crystal	symmetry	system	method	electron affinity [eV]
ordered K0.5Na0.5TlO	Cm	(010)-oriented surface, 5.3 Å thick layer	HISS	2.22